| Crystal | Symmetry | Case | Theory | Remark | Result |
|---|---|---|---|---|---|
| monoclinic ScSbSe3 | No. 11 | - | r²SCAN | - | volume 28 Å³/atom |
| orthorhombic BaPb3S4 | No. 65 | -1.6% uniaxial strain along [010] | GGA-PBEsol | without LO-TO splitting | top optical phonon 258 cm-1 |
| tetragonal Ta8Cu | No. 139 | - | LDA (VWN) | - | theoretical band gap 0.0 eV |
| Mg3Ti2Ru | P4/mmm | - | LDA | - | density of states within about 0.2 eV of the Fermi level 0.994 states/eV per atom |
| tetragonal bismuth oxytelluride | No. 139 | - | HSE06 | - | theoretical band gap 0.3 eV |
| cubic Ta3PtN | No. 221 | - | r²SCAN | without LO-TO splitting | top optical phonon 651 cm-1 |
| trigonal ZrPtSe2Te2 | No. 156 | - | r2SCAN+rVV10 | - | density of states within about 0.2 eV of the Fermi level 0.171 states/eV per atom |
| trigonal ZrTi2Ni3Si3 | No. 156 | +1.5% biaxial strain in the (0001) plane | LC-ωPBE | - | theoretical band gap 4.8 eV |
| orthorhombic RbCuO2 | No. 63 | on the lattice of CsCuO2 | HSE06 | - | theoretical smallest direct gap 3.343 eV |
| Y2Ni4Si2AsP | Amm2 | - | r²SCAN | - | mean distance from As to its 5 nearest neighbours 2.391 Å |
| In3Se2S2 | C2/m | - | SG4 | - | density of states within about 0.4 eV of the Fermi level 0.187 states/eV per atom |
| tetragonal PbCd2Hg2Se5 | No. 119 | - | GGA-PBEsol | - | theoretical band gap 0.2 eV |